Simulation summary

DFT (LDA) gives rhombohedral In2AlGaO6 (indium aluminum gallium oxide) (space group R3) (remark: doubtful) a hole conductivity effective mass (directional harmonic mean) of 1.941 m_e.

rVV10 predicts that In2SeS (space group R3m) has a hole conductivity effective mass (directional harmonic mean) of 0.126 m_e.

GLLB-SC gives a sheet of BN (space group P-6m2) (3 layers) a hole conductivity effective mass (directional harmonic mean) of 1.560 m_e.

r2SCAN+rVV10 gives a sheet of V2MoO8 (space group Cm) (1 layer) a hole conductivity effective mass (directional harmonic mean) of 5.827 m_e.

DFT (PBE) gives orthorhombic K2AgNbS4 (potassium silver niobium sulfide) (space group Fddd) a hole conductivity effective mass (directional harmonic mean) of 1.494 m_e.

DFT (PBE) predicts that monoclinic Ge2HfO8Zr (space group Pm) has a hole conductivity effective mass (directional harmonic mean) of 3.528 m_e.

DFT (PBE) predicts that orthorhombic C2KLaO6 (space group Pmn2_1) has a hole conductivity effective mass (directional harmonic mean) of 2.181 m_e.

GLLB-SC gives triclinic Ge2Mg3N8Si2Zn (space group P1) a hole conductivity effective mass (directional harmonic mean) of 1.474 m_e.

PBEsol+D3(BJ) predicts that a sheet of H2CdO2 (space group P-3m1) (3 layers) has a hole conductivity effective mass (directional harmonic mean) of 1.013 m_e.

PBEsol+D3(BJ) gives tetragonal KInTe2 (potassium indium telluride) (space group I4/mcm) a hole conductivity effective mass (directional harmonic mean) of 0.592 m_e.

DFT (PBE) predicts that tetragonal GaO8P2Sc (space group P-4) (remark: doubtful) has a hole conductivity effective mass (directional harmonic mean) of 5.765 m_e.

r2SCAN+D3(BJ) gives a sheet of HfSSe (space group P21/m) (1 layer) a hole conductivity effective mass (directional harmonic mean) of 0.227 m_e.

PBE+D3(BJ) predicts that monoclinic AsS12Sb7 (space group Pm) (remark: doubtful) has a hole conductivity effective mass (directional harmonic mean) of 0.744 m_e.

DFT (r2SCAN) gives orthorhombic WMoTe4 (tungsten molybdenum telluride) (space group Pmma) (remark: doubtful) a hole conductivity effective mass (directional harmonic mean) of 0.597 m_e.

DFT (PBEsol) gives monoclinic HfO9Pb3SnZr (space group Cm) (remark: doubtful) a hole conductivity effective mass (directional harmonic mean) of 0.949 m_e.

DFT (PBE) gives an isolated sheet of BiSSb3SeTe4 a hole conductivity effective mass (directional harmonic mean) of 0.556 m_e and a ΔE_mix vs. isostructural 2D BiSb3Se2Te4 and 2D BiSb3S2Te4 of 1.247 meV/atom.